Q: What does HSE give for C24H30Fe4O14 in P-1, No. 2?
A: The theoretical band gap is 1.6 eV.

Task: estimate the r2SCAN shifted to the HSE06 gap result for Cm5Nb2O12 in C2/m, No. 12.
Answer: refractive index at 589 nm (along b) 1.63, refractive index at 589 nm (along c) 2.23 and refractive index at 589 nm (perpendicular to the bc plane) 2.31

Q: What does r²SCAN give for Pt5PdMg6 in Cmmm, No. 65?
A: The formation energy is -0.9 eV/atom.

Task: estimate the r²SCAN result for RbZn4As2P in P4/mmm.
Answer: electron density of states mass 0.66 m_e, effective density of conduction states at 300 K 1.3e+19 per cm³, distance to the next conduction band 1.19 eV, hole mass 0.52 m_e, hole density of states mass 2.3 m_e and effective density of valence states at 300 K 8.7e+19 per cm³

Task: estimate the r2SCAN+rVV10 result for Sm2NBr2Cl in C2/m, No. 12.
Answer: electrons per atom (filled shells, Cl 3p) 5.4 and band centre from the valence band top (filled shells, Cl 3p) -3.85 eV

Q: What does r²SCAN give for In2Ni2Mg in Pmmn, No. 59?
A: The elastic constant (C11) is 168 GPa, the elastic constant (C12) is 50.2 GPa, the elastic constant (C13) is 78.5 GPa, the elastic constant (C22) is 152 GPa, the elastic constant (C23) is 61.2 GPa and the elastic constant (C33) is 156 GPa.

Task: estimate the r2SCAN+U result for WBaF7 in P21/c, No. 14.
Answer: shear modulus 9.9 GPa, Young's modulus 26.1 GPa, Poisson ratio 0.32, density 5.45 g/cm³, hydrostatic bulk modulus 24.0 GPa and universal anisotropy index 0.63

Task: estimate the r2SCAN+rVV10 result for C7H8BrNO2 in P21/c, No. 14.
Answer: formation energy -0.4 eV/atom

Q: What does r²SCAN give for Y3Mg3RhIrCu in P-6?
A: The resistivity times mean free path along worst axis is 31.2 ×10⁻¹⁶ Ω m².

Task: estimate the r²SCAN result for InPt2MgLi4 in P-4m2, No. 115.
Answer: states at the Fermi level per eV per atom of its element (Pt 5d) 0.19, states at the Fermi level per eV per atom of its element (In 5s) 0.083 and states at the Fermi level per eV per atom of its element (In 5p) 0.75

Task: estimate the r²SCAN result for Ga2Rh4FeCr in P4/mmm, No. 123.
Answer: states at the Fermi level 0.24 per eV per atom

Task: estimate the HSE result for AgK2Fr3Sb2 in R-3m, No. 166.
Answer: theoretical band gap 1.4 eV

Task: estimate the r²SCAN result for RuULiO6 in P-31c, No. 163.
Answer: quadrupole coupling size (Ru) 9.72 MHz, highest NQR line (Ru) 2.91 MHz, field gradient Vzz (O) 6.29 ×10²¹ V/m², field gradient's asymmetry (O) 0.37, quadrupole coupling size (O) 3.89 MHz and highest NQR line (O) 1.14 MHz

Q: What does r2SCAN+rVV10 give for Ga3AsSe3 in Cm, No. 8?
A: The shear modulus is 29.0 GPa, the Young's modulus is 72.1 GPa, the Poisson ratio is 0.24, the density is 5.13 g/cm³, the hydrostatic bulk modulus is 46.3 GPa and the universal anisotropy index is 0.85.

Task: estimate the r²SCAN result for Cr2HoSi2 in I4/mmm, No. 139.
Answer: absorption of a small sphere in water (400 to 700 nm) 12 μm²/μm³ and absorption of a small sphere in water (700 to 1350 nm) 5.0 μm²/μm³

Task: estimate the r²SCAN result for CuCo3Sc2 in R-3m, No. 166.
Answer: states at the Fermi level per eV per atom of its element (Sc 3d) 0.58, states at the Fermi level per eV per atom of its element (Co 3d) 0.40 and states at the Fermi level per eV per atom of its element (Cu 3d) 0.10